Ge1 Hg1 P4 Sn1 Zn1 [I-4] was studied in r²SCAN, where its hole conductivity effective mass (directional harmonic mean) equals 0.164 m0, its highest phonon frequency at q = 0 for the cell used in the calculation equals 377.2 1/cm and its ΔE<sub>mix</sub> vs. I-4 Hg<sub>2</sub>SnGeP<sub>4</sub> and I-4 Zn<sub>2</sub>SnGeP<sub>4</sub> equals -3.354 meV/atom.
Ge1 O5 Sb2 [Cmc2<sub>1</sub>] was studied in GGA-PBEsol, where its S-wave velocity of the polycrystalline material equals 2.369 km s⁻¹ and its Debye temperature from elastic constants equals 325.4 K.
Cl1 Sb1 Se1 [C2/m] ((100) in-plane biaxial strain of +3%, no out-of-plane cell relaxation) was studied in HSE06+D3 (remark: without LO-TO splitting), where its highest optical phonon frequency at Γ equals 242 1/cm.
In1 K1 Si1 [P-6m2] was studied in HSE, where its calculated E<sub>g</sub> equals 0.4 eV.
Pt1 Ru1 Sc2 [P4/mmm] was studied in GGA-PBEsol, where its DOS within ~0.2 eV of E<sub>F</sub> equals 0.255 states/eV per atom.
Hf3 O8 Zr1 [P1] was studied in MACE-MPA-0 (machine-learned potential), where its S-wave velocity of the polycrystalline material equals 3.176 km s⁻¹ and its Debye temperature from elastic constants equals 463.2 K.
Within optPBE-vdW, B2 Cl3 I3 [P-6] is found to have a second-order elastic constant C<sub>33</sub> of 8.36 GPa, a second-order elastic constant C<sub>44</sub> of 1.49 GPa and a VRH Poisson's ratio of 0.296.
cubic antiperovskite PdCu<sub>3</sub>N was studied in r2SCAN+rVV10, where its calculated E<sub>g</sub> equals 0.0 eV.
Within HSE, N2 Th1 Zn1 [Pmmn] is found to have a density of 8.725 g cm⁻³, a nearest-neighbor distance averaged over all atoms of 2.230 Å, an a of 3.679 Å, a lattice parameter b of 4.196 Å, a c-axis lattice parameter of 8.023 Å and an average distance from Zn to its 4 nearest neighbors of 2.186 Å.
Bi1 O6 Sb1 Sr2 [R-3] was studied in SevenNet-0 (machine-learned potential), where its shear modulus (VRH average) equals 45.13 GPa, its Young's modulus (Voigt–Reuss–Hill average) equals 120.0 GPa, its highest phonon frequency at q = 0 for the cell used in the calculation equals 640.9 1/cm, its VRH Poisson's ratio equals 0.330, its polycrystalline longitudinal sound velocity equals 5.212 km s⁻¹ and its S-wave velocity of the polycrystalline material equals 2.627 km s⁻¹.
As5 Ga1 In4 [Imm2] was studied in HISS+SOC, where its V/N equals 27 Å³ per atom.
As1 Fe1 Te1 [P2<sub>1</sub>/c] (-2% [010] uniaxial strain) was studied in GGA-PBEsol, where its energy relative to the unstrained structure equals 6.740 meV/atom and its applied uniaxial stress (σ > 0 for tension) equals -6.298 GPa.